DFT results

Q: What does r²SCAN give for a Ga atom (bonded to 4 O; 2.67 Å from the defect) at interstitial H (charge -1; as a hydroxyl; nearest metals Ga at 2.4 Å, Ga at 2.6 Å, Ga at 2.7 Å, Ga at 2.7 Å and Ga at 2.8 Å) in amorphous oxide of In and Ga in the atomic ratio 1:5 (remark: such values missed their lab check; a learned potential made the glass; metals trap two of the electrons, and in HSE06 such forms are almost never as stable as charge +1)?
A: The NQCC C_Q for Ga-71 is -20.8 MHz and the asymmetry parameter of the nuclear quadrupole interaction is 0.65.

Task: estimate the LAK on r2SCAN geometries result for a Ga atom (bonded to 4 O; 3.96 Å from the defect) at interstitial H (charge -1; as H on metal; nearest metals Ga at 1.6 Å, Zn at 1.9 Å, Ga at 3.0 Å, Ga at 3.3 Å and Ga at 3.6 Å) in amorphous oxide of Ga and Zn in the atomic ratio 2:1 (remark: such values missed their lab check; a learned potential made the glass; usually not the lowest form at this charge; includes a lasting rearrangement of the glass).
Answer: NQCC C_Q for Ga-71 11.7 MHz

Q: What does r2SCAN with semicore states give for a Ga atom (bonded to 5 O at 1.81 to 2.11 Å) in amorphous oxide of Ga and Zn in the atomic ratio 5:1 (sample 8, generated by quenching, no defect introduced) (remark: such values missed their lab check; a learned potential made the glass)?
A: The NQCC C_Q for Ga-71 is -21.8 MHz.

Q: What does LAK on r2SCAN geometries give for a Ga atom (bonded to 4 O; 3.34 Å from the defect) at an O vacancy (charge +2; the missing O was bonded to 3 Ga; nearest metals Ga at 1.9 Å, Ga at 2.4 Å, Ga at 2.7 Å, Ga at 3.0 Å and Ga at 3.2 Å) in amorphous-phase Ga2O3 (remark: such values missed their lab check; a learned potential made the glass)?
A: The NQCC C_Q for Ga-71 is 12.6 MHz.